DFT results

When the S_Si-Ga_Si associate in diamond cubic Si (charge +1) is calculated with r2SCAN (remark: such values missed their lab check; one k-point can split like atoms by about 0.3 eV; the frozen core may make Si's shifts 10 to 20% too large), the initial-state Si 2p binding-energy shift from the perfect crystal (mean over 3 atoms 3.0 Å from the defect's centre, the lower in value of 2 sorts there) is -0.06 eV, the initial-state Si 2p binding-energy shift from the perfect crystal (mean over 3 atoms 3.0 Å from the defect's centre, the higher in value of 2 sorts there) is 1.30 eV, the initial-state Si 2p binding-energy shift from the perfect crystal (mean over 5 atoms 4.0 Å from the defect's centre) is 0.41 eV, the initial-state Si 2p binding-energy shift from the perfect crystal (mean over 3 atoms 4.8 Å from the defect's centre) is 0.15 eV and the initial-state Si 2p binding-energy shift from the perfect crystal (mean over 3 atoms 4.9 Å from the defect's centre) is 0.38 eV.

When the K_i-Mg_Si associate in α-quartz SiO2 [P3_221, #154] (charge -1) is calculated with r2SCAN (remark: such values missed their lab check), the initial-state Si 2p binding-energy shift from the perfect crystal (one atom 3.1 Å from the defect's centre) is -1.66 eV, the initial-state O 1s binding-energy shift from the perfect crystal (one atom 3.2 Å from the defect's centre) is -3.21 eV, the initial-state O 1s binding-energy shift from the perfect crystal (one atom 3.3 Å from the defect's centre) is -0.71 eV, the initial-state O 1s binding-energy shift from the perfect crystal (one atom 3.4 Å from the defect's centre) is -0.79 eV, the initial-state O 1s binding-energy shift from the perfect crystal (one atom 3.5 Å from the defect's centre) is -0.37 eV and the initial-state O 1s binding-energy shift from the perfect crystal (one atom 3.8 Å from the defect's centre, the lower in value of 2 sorts there) is -1.05 eV.

When the V_N-Ge_Si associate in beta-Si3N4 (charge -3, on the N site with 3 Si at 1.73 to 1.74 Å) is calculated with r2SCAN (remark: such values missed their lab check; the frozen core may make Si's shifts 10 to 20% too large), the initial-state Si 2p binding-energy shift from the perfect crystal (mean over 2 atoms 2.3 Å from the defect's centre) is -2.49 eV, the initial-state Si 2p binding-energy shift from the perfect crystal (one atom 3.0 Å from the defect's centre) is -1.94 eV, the initial-state Si 2p binding-energy shift from the perfect crystal (one atom 3.1 Å from the defect's centre) is -1.95 eV, the initial-state Si 2p binding-energy shift from the perfect crystal (one atom 3.2 Å from the defect's centre) is -2.18 eV and the initial-state Si 2p binding-energy shift from the perfect crystal (one atom 3.8 Å from the defect's centre) is -2.08 eV.

We ran r2SCAN on the point defect S_Si in 4H-SiC (4H polytype, charge -2, on the Si site with 4 C at 1.88 to 1.89 Å) (remark: such values missed their lab check) and found that its initial-state Si 2p binding-energy shift from the perfect crystal (one atom 3.2 Å from the defect's centre) is -1.08 eV, its initial-state Si 2p binding-energy shift from the perfect crystal (one atom 3.3 Å from the defect's centre) is -1.25 eV, its initial-state Si 2p binding-energy shift from the perfect crystal (mean over 2 atoms 3.5 Å from the defect's centre) is -1.12 eV and its initial-state Si 2p binding-energy shift from the perfect crystal (one atom 3.6 Å from the defect's centre) is -1.24 eV.

When the V_Si-O_N associate in N2 O1 Si2 [Cmc2_1, #36] (charge -3) is calculated with r2SCAN (remark: such values missed their lab check; the frozen core may make Si's shifts 10 to 20% too large), the initial-state Si 2p binding-energy shift from the perfect crystal (one atom 0.8 Å from the defect's centre) is -1.41 eV, the initial-state Si 2p binding-energy shift from the perfect crystal (one atom 2.5 Å from the defect's centre) is -1.70 eV, the initial-state Si 2p binding-energy shift from the perfect crystal (one atom 2.9 Å from the defect's centre) is -2.78 eV, the initial-state Si 2p binding-energy shift from the perfect crystal (one atom 3.4 Å from the defect's centre) is -1.51 eV, the initial-state Si 2p binding-energy shift from the perfect crystal (one atom 3.6 Å from the defect's centre) is -1.36 eV and the initial-state Si 2p binding-energy shift from the perfect crystal (one atom 3.7 Å from the defect's centre) is -2.67 eV.

We ran r2SCAN on the point defect Si_Hf in Hf1 O4 Si1 [I4_1/amd, #141] (charge -2) (remark: such values missed their lab check; the frozen core may make Si's shifts 10 to 20% too large) and found that its initial-state Si 2p binding-energy shift from the perfect crystal (one atom 0.0 Å from the defect's centre) is -1.80 eV, its initial-state Si 2p binding-energy shift from the perfect crystal (one atom 2.9 Å from the defect's centre) is -0.78 eV, its initial-state Si 2p binding-energy shift from the perfect crystal (one atom 3.1 Å from the defect's centre) is -0.96 eV, its initial-state Si 2p binding-energy shift from the perfect crystal (one atom 3.4 Å from the defect's centre, the lower in value of 2 sorts there) is -0.42 eV, its initial-state Si 2p binding-energy shift from the perfect crystal (one atom 3.4 Å from the defect's centre, the higher in value of 2 sorts there) is -0.34 eV and its initial-state Si 2p binding-energy shift from the perfect crystal (one atom 4.0 Å from the defect's centre) is -1.01 eV.